beta-SiC, Cu substituting for Si (Cu<sub>Si</sub>), 3C polytype, charge -2, spin 1/2, about C1 symmetry, nucleus: C with 3 Si at 1.80 to 1.82 Å and 1 Cu at 2.04 Å, 2.04 Å from the atom with the most spin
functional: r2SCAN on HSE06 geometries
remark: in a test radical the isotropic part was over 25% off the all-electron value
isotropic ¹³C hyperfine coupling a: 13.7 MHz
axial ¹³C hyperfine coupling b (A∥ = a + 2b): 6.39 MHz

C [Fd-3m], Al on C's site next to interstitial C, charge -2, spin 1/2, about Cs symmetry, nucleus: C with 3 C at 1.32 to 1.40 Å, part of the defect and with the most spin
functional: r2SCAN on HSE06 geometries
remark: in a test radical the isotropic part was over 25% off the all-electron value
isotropic ¹³C hyperfine coupling a: 128 MHz
axial ¹³C hyperfine coupling b (A∥ = a + 2b): 79.7 MHz